Computed values

Q: What does r²SCAN+rVV10 give for ZnTeO3 in Pbca, No. 61 (temperature: 300)?
A: The lattice thermal conductivity along the c axis at room temperature (BTE, r2SCAN) is 2.08 W m⁻¹ K⁻¹.

Task: estimate the HSE result for ordered Ba0.5Sr1.5CuO3 in Pmm2, No. 25.
Answer: calculated smallest valence-to-conduction band separation at the same k-point 3.27 eV

Q: What does r²SCAN give for a (11-26)-oriented Ta3SiO6 surface in R-3m, No. 166?
A: The surface energy is 1.58 J/m2.

Task: estimate the r²SCAN+rVV10 result for ordered Mg0.2Hg0.8S in I-4m2, No. 119.
Answer: total (electronic + ionic) dielectric constant 17.1